Simulation summary

a-InGaZnO4 (low density, 5.53 g/cc), O atom (neighbours Ga at 1.85 Å (which has 4 O), Ga at 1.86 Å (4 O), In at 2.21 Å (5 O); 2.96 Å from the defect) at an O vacancy holding one H (charge +1; as H on metal; the missing O was bonded to 2 In and 1 Ga; nearest metals Ga at 2.0 Å, In at 2.1 Å, In at 2.7 Å, Ga at 3.0 Å and Zn at 3.3 Å)
functional: DFT (r2SCAN)
remark: such values missed their lab check; a learned potential made the glass
C_Q(¹⁷O): 4.69 MHz
asymmetry parameter η of the electric field gradient tensor: 0.67